DFT results

Task: estimate the r2SCAN+D3(BJ) result for 2H-SiC (starting from the wurtzite structure).
Answer: E − E(P63mc, form 1) 4.01 meV/atom

Task: estimate the rev-vdW-DF2 result for 15R-ZnS [R3m] (remark: doubtful: it includes the strain energy of another functional's geometry).
Answer: E − E(P63mc, form 1) 0.21 meV/atom